Q: What does transition-state theory on HSE06-D3(BJ)//r2SCAN+rVV10 with a CCSD(T) cluster correction give for the etch step (*O)3SiF + HF(g) → (*O)2SiF2 + *OH (HF breaking the Si-O back bond; biaxially strained by +4%) on hydroxylated α-cristobalite SiO2(101) (4.9 OH/nm², single silanols) (1.76 nm² cell) (remark: r2SCAN+rVV10 missed its lab check on barriers; a higher saddle may lie on the way)?
A: The log10 of the reaction rate per free site in s⁻¹ from the gas phase at 1 Torr and 250 °C is -7.8, the log10 of the reaction rate per free site in s⁻¹ from the gas phase at 1 Torr and 600 °C is -3.6, the common logarithm of the rate coefficient in s⁻¹ for crossing the barrier from the adsorbed state at 25 °C is -16.9, the common logarithm of the rate coefficient in s⁻¹ for crossing the barrier from the adsorbed state at 250 °C is -4.2 and the common logarithm of the rate coefficient in s⁻¹ for crossing the barrier from the adsorbed state at 600 °C is 2.5.